Computed values

[DD-PBE0 on HSE06 geometries] HfO2 [Pca21], Sr on Hf's site next to a vacancy of O, charge +1, spin 1/2, on the O site with 3 Hf at a mean 2.10 Å, about C1 symmetry, nucleus: Sr with 7 O at 2.30 to 2.72 Å, part of the defect, 2.67 Å from the atom with the most spin (remark: this charge is never the stable one; the electron may be partly the host's own): ⁸⁷Sr quadrupole coupling e²Qq/h = -123 MHz, spin-up minus spin-down electron count in the atom's Voronoi cell = 0.007 electrons